Computed values

V5Ru2Fe (space group I4/mmm), (100) surface, 4.1 Å film / DFT (r2SCAN) / vacuum work function 4.52 eV
(10-11)-oriented InScO surface (space group R-3m), thickness t = 8.9 Å / DFT-PBEsol / vacuum work function 3.61 eV
(010)-oriented Ni<sub>6</sub>PdFe<sub>3</sub> surface (space group P2<sub>1</sub>/m), thickness t = 8.1 Å / hybrid DFT (HSE06) (remark: doubtful) / vacuum work function 4.63 eV
W3Mo2Ge2Si8 (space group C2/m), (001) surface, 11.4 Å film / DFT (r2SCAN) / vacuum work function 4.19 eV